Simulation summary

Li2CuAgO4 [Pmm2]
functional: HSE06
remark: doubtful: it includes the strain energy of another functional's geometry
mixing enthalpy with respect to Pmmm Cu$_{3}$AgO$_{4}$ and Pmmm Li$_{3}$AgO$_{4}$: -23.32 meV atom⁻¹

BaUTe$_{4}$ [C2/m, No. 12]
functional: LDA
electronic DOS in a window of about ±0.4 eV centered on the Fermi energy: 1.309 states/eV per atom
spin polarization near the Fermi level: 86.51 %
maximum site-projected spin moment: 2.029 Bohr magnetons

MgBiO$_{3}$ [R$\bar{3}$, No. 148]
functional: r²SCAN
CBM effective mass: 0.68 m₀

Mg$_{5}$Ta$_{3}$N$_{8}$ [R$\bar{3}$m, No. 166], neutral N vacancy (V$_{N}$) (next to 3 Mg and 3 Ta), 32-atom cell
functional: PBEsol
electronic DOS in a window of about ±0.4 eV centered on the Fermi energy: 0.187 states/eV per atom

Ag$_{4}$Al$_{3}$ [Immm, No. 71], (100) facet, 7.6 Å film
functional: r²SCAN
mean nearest-neighbor separation: 2.714 Å
film thickness measured between the outermost atomic centers: 6.036 Å
shortest interatomic distance: 2.680 Å

AgCdInSe$_{3}$ [Cm, No. 8], (010) facet, 4.3 Å film
functional: r2SCAN+SOC
remark: doubtful: it includes the strain energy of another functional's geometry
E$_{surf}$: 0.29 J m-2

TiMn2Pt3 [Cmmm], (010) surface, 11.8 Å film
functional: PBEsol
remark: not the ground state
E$_{vac}$ − E$_{F}$: 4.63 eV

BaRhAl6 [P4/mmm], neutral Rh vacancy, 32-atom cell, from the pure elements
functional: r2SCAN+rVV10
remark: doubtful: it includes the strain energy of another functional's geometry
E$_{f}$: 3.41 eV